DFT results

Within r²SCAN+rVV10, K2SnS3 [P-1] is found to have a m*_DOS (electrons) of 0.48 m0, a NC (300 K) of 8.3e+18 per cm³, an energy separation between the two lowest conduction bands of 0.42 eV, an effective mass (holes) of 3.3 m0, a density of states effective mass of holes of 7.2 m0 and a NV (300 K) of 4.8e+20 per cm³.
C18H20CuN6O14 [P-1] was studied in r²SCAN+rVV10, where its m*_DOS (electrons) equals 4.5 m0, its NC (300 K) equals 2.4e+20 per cm³, its energy difference from the first conduction band to the next with the same spin equals 0.04 eV, its spin splitting between the conduction band edges equals 0.03 eV, its density of states effective mass of holes equals 14 m0 and its NV (300 K) equals 1.3e+21 per cm³.
Ac2PH2Br [P-3m1] was studied in r²SCAN, where its m*_DOS (electrons) equals 0.40 m0, its NC (300 K) equals 6.4e+18 per cm³, its energy separation between the two lowest conduction bands equals 0.78 eV, its effective mass (holes) equals 0.56 m0, its density of states effective mass of holes equals 1.1 m0 and its NV (300 K) equals 3.1e+19 per cm³.
Within r²SCAN+rVV10, C16H14O4 [P-1] is found to have a m*_DOS (electrons) of 8.4 m0, a NC (300 K) of 6.1e+20 per cm³, an energy separation between the two lowest conduction bands of 0.01 eV, an effective mass (holes) of 8.2 m0, a density of states effective mass of holes of 9.3 m0 and a NV (300 K) of 7.1e+20 per cm³.
Within r²SCAN, CaAl12Si4O27 [P-3] is found to have a m*_DOS (electrons) of 0.46 m0, a NC (300 K) of 7.8e+18 per cm³, an energy separation between the two lowest conduction bands of 0.66 eV, an effective mass (holes) of 8.4 m0, a density of states effective mass of holes of 18 m0 and a NV (300 K) of 1.9e+21 per cm³.
VSbO2Br [P21/m] was studied in r²SCAN+U, where its m*_DOS (electrons) equals 1.7 m0, its NC (300 K) equals 5.6e+19 per cm³, its energy difference from the first conduction band to the next with the same spin equals 0.05 eV, its effective mass (holes) equals 15 m0, its density of states effective mass of holes equals 10 m0 and its NV (300 K) equals 8.1e+20 per cm³.
Within r²SCAN, AuIrS2 [P63/mmc] is found to have a m*_DOS (electrons) of 1.5 m0, a NC (300 K) of 4.4e+19 per cm³, an energy separation between the two lowest conduction bands of 1.04 eV, an effective mass (holes) of 0.70 m0, a density of states effective mass of holes of 3.0 m0 and a NV (300 K) of 1.3e+20 per cm³.
C4H8CuN4O8 [C2/c] was studied in r²SCAN+rVV10, where its m*_DOS (electrons) equals 19 m0, its NC (300 K) equals 2.1e+21 per cm³, its energy difference from the first conduction band to the next with the same spin equals 1.17 eV, its effective mass (holes) equals 12 m0, its density of states effective mass of holes equals 12 m0 and its NV (300 K) equals 1e+21 per cm³.